r2SCAN with HSE06 band edges predicts that a Zn monovacancy in monoclinic CaZn3O4 in Cm, monoclinic (2a (0.24, 0, 0.89)) (remark: further charges may be stable) has a transition level above valence band (+3/+2) of 0.26 eV, a transition level below conduction band (+3/+2) of 2.77 eV, a transition level above valence band (+2/0) of 0.75 eV, a transition level below conduction band (+2/0) of 2.27 eV, a transition level above valence band (-1/-2) of 1.67 eV and a transition level below conduction band (-1/-2) of 1.36 eV.

r²SCAN predicts that the (100) tetragonal As2O5 surface (O termination above O and As) has a theoretical gap at face of 1.98 eV.